Simulation summary

| crystal | symmetry | system | method | remark | surface energy per unit area [J m-2] |
|---|---|---|---|---|---|
| tetragonal PtAu$_4$ | I4/mmm, #139 | (001) face | DFT (r2SCAN) | - | 1.11 |
| CaScTaNbO3N3 | R3 | (01-15) surface | DFT (r2SCAN) | may be polar | 1.62 |